Computed values

Ni at the (11-21)[1-100] symmetric tilt grain boundary in hcp Ru, substituting for Ru, 2.39 solute atoms per nm²; r2SCAN meta-GGA; shortest nickel-ruthenium distance: 2.50 Å; q_Bader(Ni solute): 0.03 e; GB expansion along the plane normal, referenced to the clean GB: -0.04 Å